[TM] AlMn3B4 [Pmmm]: magnetic moment = 0.28 μB/atom
[HSE06] GaCo2Fe [Fm-3m], pressure: 6 GPa: density of states within about 0.2 eV of the Fermi level = 0.483 states/eV per atom, spin polarisation near the Fermi level = -47.30 %, largest spin moment on one atom = 3.055 μB
[rVV10] C2Cl4N3P [Cmcm], at 8 GPa (remark: without LO-TO splitting): highest zone-center phonon = 1522 cm-1
[HSE06+D3(BJ)] SbBN2 [P2_1/m] (remark: doubtful): density of states within about 0.2 eV of the Fermi level = 0.090 states/eV per atom
[LAK] Al3P2As [C2/m], chemically ordered, C2/m: density of states within about 0.4 eV of the Fermi level = 0.267 states/eV per atom
[MEAM (force field)] AlPd7 [I4/mmm], -0.8% (001) biaxial strain: volume = 14.2 Å³/atom
[SOGGA11] Ag2O (disilver oxide) [R-3m]: density of states within about 0.2 eV of the Fermi level = 0.709 states/eV per atom
[r²SCAN+SOC] AlPb3La12 [P4/mmm] (remark: doubtful: it includes the strain energy of another functional's geometry): formation energy = -0.43 eV/atom
[MACE-MPA-0 (machine-learned potential)] Zn2Pb3S5 [I-4m2]: lowest optical phonon at the zone centre (negative if imaginary) = -39.10 cm⁻¹
[r²SCAN] VSi [P2_13]: density of states within about 0.2 eV of the Fermi level = 0.447 states/eV per atom, shear modulus (Hill average) = 85.46 GPa, Young's modulus (Hill average) = 222.9 GPa, elastic constant C11 = 317.0 GPa, elastic constant C12 = 126.4 GPa, elastic constant C44 = 79.47 GPa
[PBEsol] FrRb2Ag3Sb2 [R-3m]: lattice constant a = 6.376 Å, lattice constant c = 22.90 Å, density = 5.940 g/cm³, mean distance to the nearest neighbour = 3.113 Å
[HSE06] Ni2YSb [P6_3/mmc] (remark: doubtful: it includes the strain energy of another functional's geometry): formation energy = -0.71 eV/atom